Y$_3$Sc$_5$ (No. 25) / r²SCAN / cell volume per atom 28 Å^3/atom
ScTiAs (No. 139) / r²SCAN / Fermi-level density of states 0.55 per eV per atom
Ba2InZrSe5 (Cmc21) / r²SCAN+rVV10 / elastic tensor component C$_{44}$ 20.5 GPa / elastic tensor component C$_{55}$ 33.9 GPa / elastic tensor component C$_{66}$ 26.2 GPa
Ag$_2$SnF$_6$ (No. 136) / r²SCAN / ΔE(VB1–VB2) 0.00 eV
MgBeH$_4$ (No. 141) / r²SCAN / shortest Be–H bond length 1.43 angstrom / shortest Mg–H bond length 1.99 angstrom
Ca$_6$Zn$_2$O (No. 14) / r²SCAN / shortest Ca–O bond length 2.44 angstrom / shortest Ca–Zn bond length 3.03 angstrom
PdPt$_5$P (No. 123) / r²SCAN / ⟨V$_{Bader}$⟩(Pd) 14.2 Å³ / ⟨V$_{Bader}$⟩(Pt) 16.4 Å³ / ⟨V$_{Bader}$⟩(P) 10.3 Å³
Ta$_4$SnC$_2$As (No. 187) / r²SCAN / shortest Ta–C bond length 2.19 angstrom / shortest Ta–As bond length 2.65 angstrom / shortest Ta–Sn bond length 2.97 angstrom
V$_4$Co$_2$N (No. 227) / r²SCAN / bulk modulus 240 GPa
AlV$_2$F$_9$ (No. 164) / r²SCAN+U / highest spin moment in any atom-centred sphere 1.53 Bohr magnetons
CaIrPd (Imma) / r²SCAN / elastic tensor component C$_{44}$ 77.9 GPa / elastic tensor component C$_{55}$ 76.2 GPa / elastic tensor component C$_{66}$ 49.8 GPa
PdPt$_3$Al$_4$ (No. 146) / r²SCAN / real part ε$_1$ of the complex permittivity for 633 nm light -1.4 / imaginary relative permittivity (2nk) at 633 nm 19